Simulation summary

Crystal; Space group; System; Functional; Result
La2MnRh4B4; C2/m; -; r2SCAN; heat of formation -0.67 eV/atom
Ba3RuSb2O6; P-3m1; -; HSE06; N(E) within ~0.4 eV of EF 0.212 states/eV per atom
MgPtCu4; F-43m; -; WC; N(E) within ~0.4 eV of EF 0.361 states/eV per atom
FrAu3Se2; P-3m1; -; PBEsol; "computed width of the largest electronic gap close to EF 1.620 eV; computed ε(lowest unoccupied) − ε(highest occupied) 1.620 eV"
Mg2Pt3Pd8; P-1; neutral Pt_Pd defect (next to 2 Mg, 8 Pd and 2 Pt), 26 atoms per supercell; r2SCAN+SOC; N(E) within ~0.4 eV of EF 0.992 states/eV per atom
Pb2AsI; R3m; S substituting for As, 1 in 7; PBEsol; substitution energy E_sub -0.56 eV
La3ScO6; R-3; neutral v_Sc defect (site 1 of 2), 40 atoms per supercell, pure elements as reference; SevenNet-0 (machine-learned potential); formation energy 12.45 eV
CrCoGe; P6_3/mmc; As_Ge defect, sublattice concentration 1/12; PBEsol+DMFT; "largest persistent d-electron local moment in the paramagnet 2.264 μB; max. d-shell μ_inst 2.851 μB"